DFT results

Zr-doped monoclinic HfO$_2$ (P21/c, 25% of cation sites) with the dopants successively filling adjacent cation planes perpendicular to the a axis of the polar phase, no external stress, supercell composition Hf$_{24}$Zr$_8$O$_{64}$ by LDA (remark: not checked against measurements) -> energy relative to the polar orthorhombic Pca2_1 phase -46.8 meV per formula unit
co-substituted orthorhombic HfO$_2$ (space group Pbcn, No. 60) with cation-site occupancies of 6.25% La and 6.25% Sc and 3.12% of the O sublattice unoccupied to balance the charge, 0 GPa, Hf$_{28}$La$_2$Sc$_2$O$_{62}$ quasirandom supercell, single configuration by GGA-PBEsol (remark: not checked against measurements) -> energy relative to the polar orthorhombic Pca2_1 phase 68.7 meV per formula unit
tetragonal (P42/nmc) Hf$_{0.5}$Zr$_{0.5}$O$_2$ co-doped with 12.5 at.% Al and 12.5 at.% Ta (cation basis), 0 GPa, Hf$_{12}$Zr$_{12}$Al$_4$Ta$_4$O$_{64}$ quasirandom supercell, single configuration by LDA (remark: the same calculation in r2SCAN+rVV10 missed its lab check; the tetragonal cell is distorted, and is tetragonal only on average) -> energy relative to the polar orthorhombic Pca2_1 phase -7.4 meV per formula unit
centrosymmetric orthorhombic Hf$_{0.5}$Zr$_{0.5}$O$_2$ (Pbcn), 0 GPa, Hf$_{16}$Zr$_{16}$O$_{64}$ quasirandom supercell, single configuration by LDA (remark: not checked against measurements) -> energy relative to the polar orthorhombic Pca2_1 phase 143.6 meV per formula unit